{"compound": "Tl2OsCl3Br3", "space_group": "Fmm2, #42", "method": "r2SCAN meta-GGA", "theoretical band gap [eV]": 0.0}